First-principles data

Calculations on orthorhombic HoMnO3 with r2SCAN meta-GGA yield a mean linear thermal expansion at 300 K in the full quasi-harmonic approximation by r2SCAN of 8.9 10⁻⁶/K and a share of the positive part of the expansion at 300 K that modes with a negative Grüneisen parameter cancel, by r2SCAN of 0.0 %.
Calculations on Y4GaGe3 in Pmm2 with r2SCAN meta-GGA yield a formation energy of -0.94 eV per atom.